a WSc(110) slab [P4/nmm] (9.1 Å thin film) was studied in r²SCAN, where its electronic density of states near the Fermi level (within about 0.2 eV) equals 1.021 states/eV per atom. Within LDA, a Heusler AlNi$_{2}$V(110) slab (6.1 Å thin film) is found to have a vacuum work function of 4.74 eV. Hg$_{\mathrm{Ga}}$ in Al$_{2}$GaCo$_{3}$ [P4/mmm] (1 in every 4 substituted) was studied in TASK, where its electronic density of states near the Fermi level (within about 0.4 eV) equals 0.439 states/eV per atom. Within r²SCAN, the (100) surface of RhPt8Pd2 [C2/m] (13.6 Å film) is found to have a vacuum work function of 5.00 eV. Within r²SCAN, Ca2MgRh3 [P63/mmc] is found to have a lattice parameter along the a axis of 5.525 Å, a c-axis length of 8.399 Å, a mass per unit volume of 6.181 g/cm^3, an avg. NN distance r$_{NN}$ of 2.793 Å and a shortest interatomic distance of 2.661 Å. Within N12, Sn substituting for In (11-fold site) in Cu2In3 [P-3m1] (1 in 18) (remark: doubtful: it includes the strain energy of another functional's geometry) is found to have an energy of substitution of -0.09 eV. Au$_{\mathrm{Cu}}$ in AlCu$_{4}$Hf [F$\bar{4}$3m] (1 in every 16 substituted) was studied in mBEEF, where its electronic density of states near the Fermi level (within about 0.4 eV) equals 0.425 states/eV per atom. Within HISS, ZnSnO$_{2}$ [P$\bar{1}$] is found to have a calculated direct band gap of 2.968 eV. a Bi$_{2}$RhCa(100) slab [P4/nmm] (6.8 Å thin film) was studied in GGA-PBEsol, where its calculated E$_{g}$ equals 0.00 eV. Within GGA-PBEsol, K2TiBr4I2 [C2/m, No. 12] is found to have a min. optical phonon freq. at Γ (imag. as negative) of 24.14 cm-1. Within HSE, the (110) surface of MgHfPtPd [F-43m] (9.1 Å film) is found to have a vacuum work function of 4.07 eV. Within r2SCAN50, neutral Va$_{\mathrm{Ta}}$ in TaMnCa$_{2}$O$_{6}$ [P2$_{1}$/m] (periodic cell with 40 atoms) is found to have a calculated HOMO-LUMO energy gap ΔE$_{HL}$ of 3.862 eV, a net spin magnetization integrated over the cell of 11 Bohr magnetons and a largest local magnetic moment (spin contribution) of 3.333 Bohr magnetons. Within r²SCAN, Nb substituting for Ta in D022 TaPd3 [I4/mmm] (1 in 9) is found to have an electronic density of states near the Fermi level (within about 0.4 eV) of 0.380 states/eV per atom. The (001) surface of ScPtAl [Pnma] (7.5 Å film) was studied in optPBE-vdW, where its vacuum work function equals 3.84 eV. Within AM05, PtCoFe [P$\bar{6}$m2] (remark: doubtful: it includes the strain energy of another functional's geometry) is found to have a formation energy from the elements of -0.03 eV/atom. Ca$_{\mathrm{Y}}$ in ScYB$_{4}$ [P6/mmm] (1 in every 9 substituted) was studied in HSE, where its energy of substitution equals 1.58 eV.